Task: estimate the r2SCAN with HSE06 band edges result for a-HfO<sub>2</sub> covered by AlLu (remark: a learned potential made the glass; doubtful).
Answer: hole barrier 4.54 eV

Task: estimate the r2SCAN with HSE06 band edges result for a-Al<sub>2</sub>O<sub>3</sub> covered by ReW (remark: a learned potential made the glass; doubtful).
Answer: hole barrier 4.34 eV

Q: What does r2SCAN+rVV10 with HSE06 band edges give for a Pt<sub>2</sub>Te<sub>3</sub>(0001) (R-3m)/Bi<sub>2</sub>Se<sub>3</sub>(0001) (R-3m) stack (remark: this method failed a lab check: a barrier's change between two metals on one substrate)?
A: The hole barrier is 0.932 eV.

Task: estimate the r2SCAN with hybrid band edges result for an a-Si<sub>0.8</sub>B<sub>0.2</sub>O<sub>1.38</sub>N<sub>0.35</sub> gate dielectric on GaN (remark: a learned potential made the glass).
Answer: hole barrier 1.18 eV